| formula | symmetry | theory | γ (r2SCAN) [mJ/(mol K²)] |
|---|---|---|---|
| Cu3SrAs2 | C2/m | r2SCAN with the coupling to phonons | 5.52 |
| VB3 | C2/m | r2SCAN with the coupling to phonons | 2.21 |
| AlTi4CO2 | P63/mmc | r2SCAN with the coupling to phonons | 16.62 |
| ZnHf4N2 | Cmcm | r2SCAN with the coupling to phonons | 5.50 |
| Sn2CuPtLa | P21/m | r2SCAN with the coupling to phonons | 7.01 |
| AlPdLu | P-62m | r2SCAN with the coupling to phonons | 5.66 |
| ZrNbRh6 | Fm-3m | r2SCAN with the coupling to phonons | 15.21 |
| Sc5O7 | C2/m | r2SCAN with the coupling to phonons | 5.04 |
| EuGe2-type calcium disilicide | - | r2SCAN with the coupling to phonons | 1.34 |
| Ti4SiN2 | Cmcm | r2SCAN with the coupling to phonons | 11.50 |
| Zr8C4O3 | C2/m | r2SCAN with the coupling to phonons | 19.79 |
| BiSc2S | R-3m | r2SCAN with the coupling to phonons | 7.41 |